Simulation summary

formula; space group; case; method; remark; result
hydroxyl-terminated bixbyite In2O3(111) with 3.4 bridging OH groups per square nanometer; -; "O atom (in C2H6InO3; bonded to 2 O) of the adsorbed product of the step O-InMe2* + O3 → O-InMe(CH2-OOOH)* (earlier: InMe3 binds at O-H and loses Me as CH4), coverage 0.56 per nm²"; r2SCAN on r2SCAN+rVV10 geometries; the product may have lower forms; initial-state Bader charge of O (no core hole) -0.16 e
amorphous In-Ga-Zn oxide (In:Ga:Zn = 2:1:3); -; "O atom (bonded to 1 In and 2 Ga; 3.31 Å from the defect) at interstitial H (charge -1; as a hydroxyl; nearest metals Zn at 2.3 Å, Zn at 2.4 Å, Ga at 2.7 Å, Zn at 2.9 Å and Ga at 3.0 Å)"; HSE06 on r2SCAN geometries; "such values missed their lab check; a learned potential made the glass; it may ionize in a larger cell; metals trap two of the electrons, and in HSE06 such forms are almost never as stable as charge +1"; ¹⁷O quadrupolar coupling constant C_Q 5.06 MHz
Ni2Si (dinickel silicide); Pnma, No. 62; vacancy-mediated migration of beryllium, on Ni's site, paired with a vacancy of Ni, axes b < a < c, rich limits set by the pure elements or spontaneous vacancies, ignoring other compounds; PBEsol on r2SCAN geometries; "the same calculation in r2SCAN missed its lab check; diffusion in real samples may be far faster"; "diffusion activation energy at the equilibrium vacancy concentration under Ni-rich conditions 2.45 eV; diffusion activation energy at the equilibrium vacancy concentration under Si-rich conditions 1.51 eV"
polar orthorhombic ZrO2 (space group Pca2₁); -; (101) film at 0% biaxial strain, uniform polarization reversal with the polar and spacer layers swapping roles; r2SCAN; not checked against measurements; P_s = ΔP/2 along the c axis 51.7 μC cm⁻²
inward diffusion of P at the Al-terminated gamma-TiAl(110) surface; -; indices of the four-atom cell, 1.5 P atoms/nm², from its most stable site up to 2.15 Å deep to that 2.15 to 5 Å deep; r2SCAN+rVV10 on rescaled rev-vdW-DF2 geometries; "not checked against measurements; the slab may have a lower magnetic state; a whole plane shifted sideways, so it may depend on the slab's size; not the effective barrier, as the route passes a lower minimum that would trap the atom"; energy of the saddle point relative to the starting site, without zero-point energy 2.31 eV
aqueous cleavage of the Ge-Ge bond of GeH3-GeH3 (a cluster model of germanium) by acid hydrolysis with H3O⁺; -; 3 further explicit waters, etchant at 1 mol/L, direct path with no adduct; ωB97M-V/C-PCM//B3LYP-D4; this method missed its lab check; "G_rel of the reactant complex (RC) at 25 °C, with the infinitely separated reactants set to zero 53.2 kJ mol⁻¹; relative free energy of the TS (Ge-O formation, Ge-Ge cleavage and 2 H transfers, separated reactants = 0, 25 °C) 200.8 kJ mol⁻¹; G_rel of the product complex (25 °C, reference: infinitely separated reactants) 55.5 kJ mol⁻¹"
La2Si2O7 in non-crystalline form; -; reaction La-O + CH3OH → La-OCH3 + H-O of one molecule with one La-O bond, at one 2.74 Å bond picked as typical, with the attacked La bonded to 7 O, and the leaving O to 4 La at angles of 94°, 105° and 133° to the bond, with the molecule beside it, before it reacts; r2SCAN+rVV10; "a learned potential made the glass; other bonds change too"; "Bader atomic charge Q of the attacked lanthanum centre 2.24 e; leaving O Bader charge -1.32 e; atoms-in-molecules (AIM) net charge of the molecule's oxygen -1.25 e; QTAIM charge of the transferred H atom 0.62 e"
β-Si3N4; P63/m; Al on Si's site next to interstitial H, net spin 0 μB at charge 0 and 1 μB at charge -1, in a metastable form at charge 0; DD-r2SCAN; "a lower electronic state was found; one charge is never the lowest (negative U); such values missed their lab check"; Franck–Condon shift d_FC in charge state 0, from the geometry of charge state -1 4.79 eV
aqueous Sn-O scission with H2O2 as the etching species (no O-O cleavage, Sn(OH)F2-OSn(OH)3 cluster for SnO2); -; 3 further explicit waters, etchant at 1 mol/L, a path on which the metal first binds the new group; r2SCAN-D4/SMD//B3LYP-D4; "this method missed its lab check; includes the metal's uptake of water; the metal may hold too few waters; forms with a further bridge, which can be much lower, were left out"; "G_rel of the reactant complex (RC) at 25 °C, with the infinitely separated reactants set to zero -131.9 kJ mol⁻¹; Gibbs free energy change at 25 °C from the separated reactants to transition state 1 (Sn-O bond-forming step) -106.0 kJ mol⁻¹; free energy at 25 °C of the intermediate with the bond unbroken and a new non-aqua ligand on the metal centre, relative to the isolated reactants -148.3 kJ mol⁻¹; G_rel of the product complex (25 °C, reference: infinitely separated reactants) -115.8 kJ mol⁻¹"
a shorted capacitor of polar (Pca21) ZrO2 (001) between Ti-ended TiN(111) electrodes; -; 8 cation planes thick, rock-salt TiN strained to fit the film, abrupt single-domain model, polarization counted from cubic fluorite, with 1/2 H added for each outermost cation at its top interface, polarized toward the top interface; PBEsol with a finer k-mesh on r2SCAN+rVV10 geometries; "not checked against measurements; includes any change in the interface's reconstruction"; ΔE relative to the stoichiometric interface, H2 reference at 0 K, uncorrected -0.99 eV per H added
polar orthorhombic (Pca21) HfO2 with La on 12.5% of the cation sites and compensating vacancies on 3.12% of the O sites, with the dopants filling adjacent cation planes in turn, normal to the polar phase's c axis; -; stress-free, Hf28La4O62 cell; HSE06; "not checked against measurements; the polar phase is strongly distorted"; calculated electronic band gap (counting any defect levels) 5.39 eV
parallel bilayer of GaSe-type AlTe midway between AbbA BccB and AbbA CaaC stacking; -; sites lettered from the bottom, anions in capitals; LDA; not checked against measurements; "E − E(AbbA BccB) 18.89 meV per unit cell; interlayer separation measured between the facing planes of atoms 3.508 Å"